We ran DFT-r2SCAN on In2Pb3O5Se [P4/mmm] (remark: without LO-TO splitting) and found that its top zone-centre optical mode is 678 cm-1. We ran DFT-r2SCAN on Zn4O3Se [I-42m] and found that its formation energy from the elements is -1.32 eV atom⁻¹. We ran DFT-r2SCAN on InBP2 [P3m1] (-0.75% biaxial strain in the (0001) plane) and found that its density of states within about 0.2 eV of the Fermi energy is 0.112 states/eV per atom, its strain energy is 1.308 meV per atom and its mean in-plane stress (negative in compression) is -1.325 GPa. When PbK2F2I4 [I4/mmm] is calculated with DFT-r2SCAN, the directionally averaged hole effective mass (harmonic mean) is 0.798 m0. We ran TM on Pb3MnBi2O9 [P-3m1] and found that its mean atomic volume is 14.4 A^3/atom. When CrMn2ZnO6 [R3] (biaxially strained by +0.75% in the (0001) plane) is calculated with DFT-PBEsol (remark: doubtful: the average over energy may be far from the value at the Fermi level itself, and can even change the other way), the density of states within about 0.2 eV of the Fermi energy is 0.264 states/eV per atom and the spin polarization P close to the Fermi level is 94.63 %. When V3CuO8 [C2/m] (biaxially strained by +0.5% in the (010) plane) is calculated with DFT-r2SCAN (remark: doubtful: the result may have an error that comes from the set-up or the analysis), the net magnetization is 0.00 μB per atom. We ran DFT-r2SCAN on Li4OBr2 [I4/mmm] (biaxially strained by -1% in the (110) plane) (remark: doubtful: the differences between the cells may be largely numerical noise or rounding) and found that its strain energy is 1.335 meV per atom. We ran DFT-PBEsol on ordered Fe2Ga0.5Al2.5 [P4/mmm] (FM) and found that its stiffness matrix element C13 is 117.9 GPa, its stiffness matrix element C33 is 161.7 GPa, its stiffness matrix element C44 is 118.1 GPa, its largest on-site spin moment is 0.757 μ_B, its Poisson's ratio νH in the Hill approximation is 0.262 and its polycrystalline P-wave velocity is 6.698 km s⁻¹. When Hf3ScBi2As2 [P3m1] is calculated with optB88-vdW, the formation energy from the elements is -0.75 eV atom⁻¹. We ran DFT-r2SCAN on ordered ZnS0.5Se0.5 [R3m] (P = 3 GPa) and found that its a-axis length is 3.856 Å, its c-axis length is 18.92 Å, its mass density is 4.944 g/cm3, its avg. NN distance rNN is 2.332 Å, its minimum distance from Zn to its nearest neighbors is 2.300 Å and its longest Zn bond length in the first coordination shell is 2.422 Å. We ran MACE-MPA-0 (machine-learned potential) on Ti2MoPt [P4/mmm] and found that its formation energy from the elements is -0.63 eV atom⁻¹. When In4Ga4P5As3 [Pmm2] is calculated with DFT-HSE06, the calculated minimum direct band gap is 1.289 eV. When Au2C3S3 [P-1] is calculated with PET-OMAD-S (machine-learned potential) (remark: without LO-TO splitting), the top zone-centre optical mode is 1469 cm-1. We ran DFT-PBEsol on Pb2Cu2Dy [I4/mmm] and found that its calculated bandgap is 0.00 eV. We ran DFT (LDA) on AuBiTe [C2/c] (remark: doubtful: it relaxed to a cell whose proportions differ from the given one's by over 8%) and found that its formation energy from the elements is -0.02 eV atom⁻¹.